According to rev-vdW-DF2, volume diffusion of silver in copper (remark: the same calculation in r2SCAN missed its lab check) has an activation energy of diffusion, E$_a$, with any defect formation energy included of 1.71 eV.
According to DFT (r2SCAN), Zr transport along the coincidence interface of Cu(111) with α-Al$_2$O$_3$(0001), Al-terminated (periodic interface cell with 13:4 surface cells, 13.9° between the lattices, Al$_2$O$_3$ strain -4.2% × -4.2%) (remark: this method missed its lab check; an idealized interface; metastable, as the host can rebuild around the defect; the cell's two interfaces act on each other across the thin layer) has an activation enthalpy of diffusion in the [$\bar{1}$01] direction, including any defect formation enthalpy of 2.84 eV, an activation enthalpy of diffusion in the [1$\bar{2}$1] direction, including any defect formation enthalpy of 2.84 eV, a minimum activation energy over directions, referenced to bulk diffusion of 1.29 eV and a minimum Q$_{gb}$ plus segregation energy, relative to lattice diffusion of -1.65 eV.
According to RPBE, W diffusion along the (21-31) twin boundary in hcp Ru (remark: the same calculation in r2SCAN missed its lab check) has an activation enthalpy of diffusion in the [$\bar{1}$2$\bar{1}$$\bar{3}$] direction, including any defect formation enthalpy of 2.98 eV, an activation energy including any defect formation (in the plane, perpendicular to [-12-1-3]) of 3.06 eV, a minimum activation energy over directions, referenced to bulk diffusion of -1.92 eV and a minimum Q$_{gb}$ plus segregation energy, relative to lattice diffusion of -2.13 eV.
At the DFT (r2SCAN) level, Ta diffusion along the Σ5 (310)[001] symmetric tilt grain boundary in fcc Rh (remark: this method missed its lab check) shows an activation enthalpy of diffusion in the [001] direction, including any defect formation enthalpy of 1.71 eV, an activation enthalpy of diffusion in the [1$\bar{3}$0] direction, including any defect formation enthalpy of 1.84 eV, a minimum activation energy over directions, referenced to bulk diffusion of -2.00 eV and a minimum Q$_{gb}$ plus segregation energy, relative to lattice diffusion of -2.23 eV.
At the DFT (r2SCAN) level, H diffusion along the coincidence interface between Rh (111) and the N-terminated (0001) face of WC-type TaN (periodic interface cell with 16:13 surface cells, 13.9° between the lattices, TaN strain 1.5% × 1.5%) (remark: this method missed its lab check; an idealized interface) shows an activation enthalpy of diffusion in the [$\bar{1}$01] direction, including any defect formation enthalpy of 0.45 eV, an activation enthalpy of diffusion in the [1$\bar{2}$1] direction, including any defect formation enthalpy of 0.45 eV, a minimum activation energy over directions, referenced to bulk diffusion of 0.07 eV and a minimum Q$_{gb}$ plus segregation energy, relative to lattice diffusion of -0.12 eV.
At the DFT (r2SCAN) level, Pd diffusion along the coincidence interface of Cu(111) with N-terminated WC-type TaN(0001) (matched at 4:3 surface cells, rotated by 30°, TaN strained by -0.6% and -0.6%) (remark: this method missed its lab check; an idealized interface) shows an activation enthalpy of diffusion in the [$\bar{1}$01] direction, including any defect formation enthalpy of 1.54 eV, an activation enthalpy of diffusion in the [1$\bar{2}$1] direction, including any defect formation enthalpy of 1.54 eV, a minimum activation energy over directions, referenced to bulk diffusion of -0.52 eV and a minimum Q$_{gb}$ plus segregation energy, relative to lattice diffusion of -0.55 eV.
At the DFT (r2SCAN) level, F diffusion along the Σ5 (210)[001] symmetric tilt grain boundary in fcc Ir (remark: this method missed its lab check) shows an activation enthalpy of diffusion in the [001] direction, including any defect formation enthalpy of 1.42 eV, an activation enthalpy of diffusion in the [1$\bar{2}$0] direction, including any defect formation enthalpy of 1.44 eV, a minimum activation energy over directions, referenced to bulk diffusion of -1.51 eV and a minimum Q$_{gb}$ plus segregation energy, relative to lattice diffusion of -2.92 eV.
At the DFT (r2SCAN) level, H interface diffusion at the Ru(0001) ∥ TiN(111) CSL interface (N termination) (periodic interface cell with 16:13 surface cells, 13.9° between the lattices, TiN strain 0.3% × 0.3%) (remark: this method missed its lab check; an idealized interface) shows an activation enthalpy of diffusion in the [2$\bar{1}$$\bar{1}$0] direction, including any defect formation enthalpy of 0.67 eV, an activation enthalpy of diffusion in the [01$\bar{1}$0] direction, including any defect formation enthalpy of 0.67 eV, a minimum activation energy over directions, referenced to bulk diffusion of 0.15 eV and a minimum Q$_{gb}$ plus segregation energy, relative to lattice diffusion of 0.19 eV.